Computed values

At the HSE06 hybrid DFT level, the (10-10) facet of Hf4CN3 (space group P-3m1, No. 164) (10.9-Å-thick slab) (remark: doubtful: it includes the strain energy of another functional's geometry) shows a γ_surf of 2.42 J m-2.

According to DFT-LDA, the (11-20) facet of Ga2LaGe2 (space group P-3m1, No. 164) (4.4-Å-thick slab) (remark: doubtful: it includes the strain energy of another functional's geometry) has a γ_surf of 0.90 J m-2.

According to r2SCAN meta-GGA, the (010) facet of Pt2B (space group Pnnm, No. 58) (13.9-Å-thick slab) has a γ_surf of 2.06 J m-2.

According to PET-OMat-S (machine-learned potential), the (001) facet of CoPTe (space group P2_13, No. 198) (8.6-Å-thick slab) has a γ_surf of 0.73 J m-2.

At the DFT (PBEsol) level, the (100) facet of CoRh2Fe (space group I-4m2, No. 119) (3.6-Å-thick slab) shows a γ_surf of 2.68 J m-2.

According to DFT (PBEsol), the (11-20) surface of BaPd2Au (space group R-3m) (9.2 Å film) has a γ_surf of 1.01 J m-2.

At the DFT-LDA level, the (100) facet of Al2Ga3As5 (space group I-4m2, No. 119) (8.0-Å-thick slab) (remark: doubtful: it includes the strain energy of another functional's geometry) shows a γ_surf of 0.85 J m-2.

At the BEEF-vdW level, the (10-10) surface of BaNi2Ge (space group P63/mmc) (10.7 Å film) (remark: doubtful: it includes the strain energy of another functional's geometry) shows a γ_surf of 1.11 J m-2.

According to r2SCAN meta-GGA, the (010) facet of Ga2In2La3 (space group C2/m, No. 12) (4.1-Å-thick slab) has a γ_surf of 0.96 J m-2.

At the PET-OMat-S (machine-learned potential) level, the (010) facet of Zn3Mg2SSe4 (space group Imm2, No. 44) (8.1-Å-thick slab) shows a γ_surf of 0.38 J m-2.

At the r²SCAN+SOC level, the (001) surface of MoAl (space group Fd-3m) (7.7 Å film) (remark: doubtful: it includes the strain energy of another functional's geometry) shows a γ_surf of 2.53 J m-2.

At the DFT (PBEsol) level, the (100) facet of Bi2Rh2Sr (space group P2_1/m, No. 11) (9.6-Å-thick slab) shows a γ_surf of 0.73 J m-2.

At the DFT (PBEsol) level, the (110) facet of V2Ti2HfN5 (space group I4/mmm, No. 139) (4.2-Å-thick slab) shows a γ_surf of 1.38 J m-2.

According to revTPSS, the (110) surface of pyrite-type MgTe2 (space group Pa-3) (12.4 Å film) (remark: doubtful: it includes the strain energy of another functional's geometry) has a γ_surf of 0.50 J m-2.

According to r2SCAN meta-GGA, the (10-11) facet of InScO (space group R-3m, No. 166) (8.9-Å-thick slab) has a γ_surf of 0.82 J m-2.

According to r²SCAN+SOC, the (100) facet of Mo3WNb (space group I4mm, No. 107) (9.5-Å-thick slab) (remark: doubtful: it includes the strain energy of another functional's geometry) has a γ_surf of 3.63 J m-2.

According to DFT (PBEsol), the (100) facet of Zn2Ni6Pt (space group C2/m, No. 12) (15.1-Å-thick slab) has a γ_surf of 2.12 J m-2.

At the PET-MAD-S 1.6 (machine-learned potential) level, the (100) facet of GaFrP (space group Immm, No. 71) (3.9-Å-thick slab) shows a γ_surf of 0.54 J m-2.

At the PET-OMAD-S (machine-learned potential) level, the (100) surface of TiV2WN2 (space group Imm2) (3.9 Å film) shows a γ_surf of 2.16 J m-2.

According to LDA+U, the (0001) facet of CuFeO3 (space group R-3, No. 148) (9.1-Å-thick slab) (remark: not the ground state; doubtful: it includes the strain energy of another functional's geometry) has a γ_surf of 1.15 J m-2.

At the PET-MAD-S 1.6 (machine-learned potential) level, the (001) surface of Ba3CaMg (space group Cmcm) (12.5 Å film) shows a γ_surf of 0.34 J m-2.

At the HSE06 hybrid DFT level, the (110) facet of NiBaSb (space group P2_13, No. 198) (9.7-Å-thick slab) (remark: doubtful: it includes the strain energy of another functional's geometry) shows a γ_surf of 0.60 J m-2.

According to HISS, the (010) facet of K4RbF5 (space group C2/m, No. 12) (7.6-Å-thick slab) (remark: doubtful: it includes the strain energy of another functional's geometry) has a γ_surf of 0.40 J m-2.

According to SevenNet-l3i5 (machine-learned potential), the (11-20) facet of Ba2SeTe (space group R-3m, No. 166) (4.8-Å-thick slab) has a γ_surf of 0.37 J m-2.